Computed values

The point defect Sn(La) in hexagonal lanthanum oxide (total spin moment of 1 μB in the -2 charge state and 0 μB in the -3 charge state) was studied in DD-r2SCAN (remark: one charge is never the lowest (negative U); the same atoms are lower as another defect), where its (3-/2-) CTL above the VBM equals 4.76 eV and its (3-/2-) CTL below the CBM equals 1.27 eV.
The reaction Y(OCH3)2* + F* + CH3OH(g) → Y(OCH3)3* + HF(g) at a top Y atom (originally bonded to 3 O and 3 F) on fluorinated bixbyite Y2O3(111), with 3.1 F per nm² (1.94 nm² cell) was studied in RPBE//r2SCAN+rVV10 (remark: not checked against measurements), where its ΔE_uptake of the ligand equals 0.82 eV.
Within DFT (r2SCAN), hydrogen interstitial defect in a-Sn-Zn-O, Sn/Zn = 1/1 (charge state -1, OH group bound to Zn (1.91 Å) and Sn (2.04 Å) through O, H···O distance to the next O 1.85 Å) (remark: a learned potential made the glass; this method's wavenumbers just missed their lab check) is found to have a harmonic O-H stretching frequency of 3509 1/cm, an O–H distance of 0.976 Å and a net Bader charge of H of 0.63 e.
O(N)–Zr(Al) in aluminum nitride (charge 0, spin 1, about Cs symmetry, nucleus: Zr with 4 N at 2.10 to 2.69 Å and 1 O at 2.21 Å, part of the defect and with the most spin) was studied in PBEsol on HSE06 geometries (remark: hardly checked against measurements for such a metal; the ground state is unsure; the orbital term is left out, and may be large; the isotropic part lacks core polarization), where its ⁹¹Zr dipolar hyperfine term T (A∥ = a_iso + 2T) equals -7.61 MHz.
Within DFT (r2SCAN), an O atom (bonded to 1 In, 1 Ga and 2 Zn; 2.89 Å from the defect) at an O vacancy (charge +2; the missing O was bonded to 2 In and 2 Zn; nearest metals Zn at 2.2 Å, In at 2.2 Å, Zn at 2.6 Å, In at 2.6 Å and Ga at 3.3 Å) in amorphous oxide with a metal composition of In:Ga:Zn = 5:1:6 (remark: not checked against measurements; a learned potential made the glass; without the cell's charged background, about 0.2 eV higher per unit of positive charge; with the core hole its sign may differ) is found to have an initial-state O 1s core-level binding energy shift relative to the O average in the defect-free film of 0.38 eV and an O 1s binding energy shift in the initial-state approximation, relative to the same atom without the defect of -0.11 eV.
An O atom (in OH; bonded to H, and to Ge of the surface) of reacted atomic O (turned into OH (with H from the slab, on Ge)) on hydrogen-passivated Ge(100)-2×1 surface with a single H on every dimer atom (surface concentration Γ = 0.78 nm⁻²) was studied in HSE06 ΔSCF on r2SCAN+rVV10 geometries (remark: not checked against measurements; other products may be lower), where its shift in O 1s core ionisation energy relative to oxygen attached to 2 H in H2O gas equals -4.01 eV.
Within DFT (PBEsol), the band of the Si-Si stretch of Si bonded to three Cl and Si (mixed with the symmetric Si-Cl stretch of Cl bonded to Si; one mode per cell) at the reacting site after the step O-SiMe3* + Si2Cl6 → O-Si(SiCl3)Cl2* + SiMe3Cl (earlier: SiMe3(NMe2) binds at O-H and loses NMe2 as HNMe2; SiCl3 = trichlorosilyl) on (101) surface of α-cristobalite SiO2 with 4.9 Q³ silanols/nm² (cell area 1.6 nm²) (remark: such values missed their lab check in r2SCAN+rVV10; the product may have lower forms) is found to have an ω_harm of 607 1/cm.
Within detailed balance with unit sticking on r2SCAN+rVV10//rev-vdW-DF2, Ni(CH2CHCH2)2 adsorbed on Al-terminated NiAl(100) (remark: the same calculation in rev-vdW-DF2 missed its lab check on binding energies) is found to have a log10(k_d/s⁻¹) for desorption at 200 °C of -23.8, a log10(k_d/s⁻¹) for desorption at 300 °C of -16.4 and a log10(k_d/s⁻¹) for desorption at 400 °C of -11.2.
heavily selenium-doped 3C-SiC (F-43m) with 1.56% carbon-site substitution (7.6×10²⁰ cm⁻³) (neutral dopants arranged periodically, fixed undoped r2SCAN cell, without spin-orbit interaction) was studied in HSE06 on r2SCAN geometries (remark: not checked against measurements), where its impurity scattering potential for electrons (rms matrix element times cell volume) at q = 1.44 Å⁻¹ and 0.00 eV from the conduction band edge equals 200 eV Å³.
The band of the antisymmetric C-H stretch of CH2 bonded to two C (one mode per cell) at the reacting site after the step N-H* + Ru(EtCp)(dmpd) → N-Ru(EtCp)* + Hdmpd (dmpd = 2,4-dimethylpentadienyl) on β-Si3N4(0001) with 6.0 NH2/nm² and 6.0 NH/nm² (cell area 1.5 nm²) was studied in r2SCAN+rVV10 (remark: such values missed their lab check in r2SCAN+rVV10; the product may have lower forms), where its ω_harm equals 3025 1/cm, its fundamental frequency in the Morse oscillator model equals 2894 1/cm and its harmonic wavenumber with deuterium substituted for hydrogen equals 2238 1/cm.
CH3OH(ads) → CH3O(ads) + H(ads) on Ru(10-15) at a CO precoverage of 8.9 nm⁻² (surface cell area 1.35 nm²) was studied in RPBE//rev-vdW-DF2 (remark: the layer rearranges into a higher form than its reference, and a lower one may exist; the search may have missed a lower arrangement of the layer; the reactant is unbound in this method, so this means little), where its forward activation barrier from the adsorbed reactant equals 0.61 eV.
a Si vacancy with added 3 H near the interface of nitrided SiO2 on 4H-SiC(11-20) (2.2 Å into the 4H-SiC from interface 1) was studied in hybrid DFT (HSE06) (remark: one site in one model), where its net spin moment, q = +1 equals 0.00 μ_B.